DFT results

VMo3 in P4/mmm; r²SCAN; rigidity modulus: 107 GPa; Young modulus: 282 GPa
cubic Ti3Tc in Fm-3m, No. 225, ISPIN = 1; r²SCAN; rigidity modulus: 18 GPa; Young modulus: 52 GPa
orthorhombic Ba2ZnSb2 in Ibam, No. 72; r2SCAN+rVV10; rigidity modulus: 20 GPa; Young modulus: 50 GPa
tetragonal Li2(N3)Br in P-4m2, No. 115; GGA-PBE; rigidity modulus: 5.8 GPa; Young modulus: 16 GPa
O3-LiFeO2; r2SCAN+U; rigidity modulus: 79.2 GPa; Young modulus: 198 GPa
YMg3 in R-3m; GGA-PBE; rigidity modulus: 11 GPa; Young modulus: 30 GPa
EuOsB4 in Cmmm; r²SCAN; rigidity modulus: 189 GPa; Young modulus: 439 GPa
orthorhombic Sc2TiAlC4 in Immm, No. 71; r²SCAN; rigidity modulus: 142 GPa; Young modulus: 341 GPa
monoclinic AuSiAs in Cc, No. 9; r2SCAN+rVV10; rigidity modulus: 46 GPa; Young modulus: 119 GPa
orthorhombic RbReN2S in Pbcm, No. 57; r²SCAN; rigidity modulus: 7 GPa; Young modulus: 19 GPa
tetragonal NbW8Cr in P4/mmm, No. 123; r²SCAN; rigidity modulus: 137 GPa; Young modulus: 356 GPa
wurtzite SiC; r²SCAN; rigidity modulus: 201 GPa; Young modulus: 466 GPa [observed: SiC (phase not stated): shear modulus = 168 GPa (298 K); SiC (α, P63mc): Young's modulus = 430 GPa (polycrystal, dynamic resonance)]
Eu2ScP2Cl in P-3m1; r²SCAN; rigidity modulus: 35.6 GPa; Young modulus: 87 GPa
rhombohedral PbZnF6 in R-3, No. 148; r2SCAN+rVV10; rigidity modulus: 18 GPa; Young modulus: 45 GPa
tetragonal CeTh in P4/nmm, No. 129; r²SCAN; rigidity modulus: 31.6 GPa; Young modulus: 61 GPa
Pd6CuZn2Tl in P4/nmm; r²SCAN; rigidity modulus: 47 GPa; Young modulus: 128 GPa
tetragonal La3Ta4N3 in P4/nmm, No. 129; r²SCAN; rigidity modulus: 56 GPa; Young modulus: 149 GPa
hexagonal LuHg2 in P6/mmm, No. 191; r²SCAN; rigidity modulus: 31 GPa; Young modulus: 83 GPa
hexagonal Ta3Cr3SiP2 in P-62m, No. 189; r²SCAN; rigidity modulus: 141 GPa; Young modulus: 357 GPa
rhombohedral Ti2CuBe3 in R-3m, No. 166; r²SCAN; rigidity modulus: 99 GPa; Young modulus: 239 GPa
hexagonal Ta4Al3 in P6/mmm, No. 191; r²SCAN; rigidity modulus: 97 GPa; Young modulus: 248 GPa
monoclinic VRh3Ge2 in P21/m, No. 11; r²SCAN; rigidity modulus: 65 GPa; Young modulus: 175 GPa
cubic ScCu5 in F-43m, No. 216; r²SCAN; rigidity modulus: 48 GPa; Young modulus: 128 GPa
hexagonal NaO in P-62m, No. 189; GGA-PBE; rigidity modulus: 29.2 GPa; Young modulus: 73 GPa
monoclinic Te4O11F2 in C2, No. 5; r²SCAN; rigidity modulus: 91 GPa; Young modulus: 217 GPa
tetragonal CsOs2P2 in I4/mmm, No. 139, ISPIN = 1; r²SCAN; rigidity modulus: 33 GPa; Young modulus: 84 GPa
CaMn3Si4O12 in Im-3; r2SCAN+U; rigidity modulus: 157 GPa; Young modulus: 392 GPa
tetragonal NbCoZnAl4 in P4/mmm, No. 123, ISPIN = 1; r²SCAN; rigidity modulus: 91 GPa; Young modulus: 223 GPa
RbK2Mo3As3 in P21/m; r²SCAN; rigidity modulus: 12 GPa; Young modulus: 31 GPa
CsInBiSb in Pc; r2SCAN+rVV10; rigidity modulus: 8 GPa; Young modulus: 21 GPa
L12 Pt3Sn in Pm-3m; GGA-PBE; rigidity modulus: 57 GPa; Young modulus: 157 GPa
orthorhombic NbBC in Cmcm, No. 63; r²SCAN; rigidity modulus: 204 GPa; Young modulus: 496 GPa